DFT results

La8Cu2Al [C2/m]
functional: r2SCAN meta-GGA
volume: 30.3 Å3/atom

Ce₂GeAt₂ [P3̄m1, trigonal]
functional: r2SCAN+rVV10
volume: 37.8 Å3/atom

Rb₂SiSeS₂ [C2/m, monoclinic]
functional: r2SCAN+rVV10
volume: 30.1 Å3/atom

MgZr3PdPt2In2 [Amm2]
functional: r2SCAN meta-GGA
volume: 19.3 Å3/atom

La₂CoZnC [P4/mmm, tetragonal]
functional: r2SCAN meta-GGA
volume: 21.2 Å3/atom

V₃AlH₃ [Pm3̄n, cubic]
functional: r2SCAN meta-GGA
volume: 8.9 Å3/atom

Ca2LaZn [I4/mmm]
functional: r2SCAN meta-GGA
volume: 33.9 Å3/atom

Sc2MnRh3 [Cmmm]
functional: r2SCAN meta-GGA
volume: 15.6 Å3/atom

Rb4GeSiTe6 [P1]
functional: r2SCAN+rVV10
volume: 40.3 Å3/atom

MgAu₆Ge₂ [C2/m, monoclinic]
functional: r2SCAN meta-GGA
volume: 18.7 Å3/atom

K₂NbI₄Br₂ [C2/m, monoclinic]
functional: r2SCAN+rVV10
volume: 36.3 Å3/atom

Tl₃Cu₂PdBr₈ [P3̄m1, trigonal]
functional: r2SCAN+rVV10
volume: 29.2 Å3/atom